{"formula": "La5YSnSiC2", "sg": "Immm", "xc": "r2SCAN", "mean distance from La to its 2 nearest neighbours [Å]": 2.594}